With DD-PBE0 on HSE06 geometries, we obtain for interstitial H in HfZrO4 (Pc) (polar orthorhombic phase, Hf and Zr in alternate (001) planes, charge 0, spin 1/2, about C1 symmetry, nucleus: Zr with 7 O at 2.10 to 2.29 Å and 1 H at 2.56 Å, with the most spin) (remark: not checked against measurements; this charge is never the stable one) a CQ(⁹¹Zr) of 28.8 MHz.

Calculations on the Zr self-interstitial (Zr_i) in monoclinic zirconia (charge +3, spin 1/2, about C1 symmetry, nucleus: Zr with 7 O at 2.03 to 2.38 Å and 1 Zr at 2.57 Å, part of the defect and with the most spin) with DD-PBE0 on HSE06 geometries (remark: not checked against measurements) yield a CQ(⁹¹Zr) of -71.9 MHz.